Calculations on Sn2Ir2Sc4Cs (P4/mmm) with r²SCAN yield a magnetization M of 0.0 Bohr magnetons per atom. With r²SCAN, we obtain for W4Sc4C7 (R3m) a magnetization M of 0.0 Bohr magnetons per atom. Calculations on AlBiO3 (Cmc2_1) with r²SCAN yield a magnetization M of 0.0 Bohr magnetons per atom. With r²SCAN, we obtain for Ga2GeS (I-42d) a magnetization M of 0.0 Bohr magnetons per atom. With HSE06+D3, we obtain for CdLi2SiSe4 (Pmn2_1) a magnetization M of 0.0 Bohr magnetons per atom. With r2SCAN+rVV10, we obtain for W2Ti9O24 (C2) a magnetization M of 0.0 Bohr magnetons per atom. Calculations on Cu2Bi2Pb2O4TeSe (P4mm) with r2SCAN+rVV10 yield a magnetization M of 0.0 Bohr magnetons per atom. With r2SCAN+U, we obtain for VSbO5 (Pnma) a magnetization M of 0.0 Bohr magnetons per atom. Calculations on V8GeSi9As6 (P4mm) with r²SCAN yield a magnetization M of 0.0 Bohr magnetons per atom. Calculations on Sc2TeO6 (P321) with r2SCAN+rVV10 yield a magnetization M of 0.0 Bohr magnetons per atom. Calculations on VMoTc2 (Fm-3m) with r²SCAN yield a magnetization M of 0.1 Bohr magnetons per atom. With r2SCANh, we obtain for PbMg23N16 (P1) a magnetization M of 0.0 Bohr magnetons per atom. Calculations on Cu2BeSnS4 (I-42m) with r²SCAN yield a magnetization M of 0.0 Bohr magnetons per atom. Calculations on Ta3Ti9KC8O6 (P31m) with r²SCAN yield a magnetization M of 0.0 Bohr magnetons per atom. Calculations on Ga3RuBa (Pm-3m) with r²SCAN yield a magnetization M of 0.0 Bohr magnetons per atom. Calculations on Mg5Si3As6Te2 (I-43m) with HSE06 yield a magnetization M of 0.0 Bohr magnetons per atom.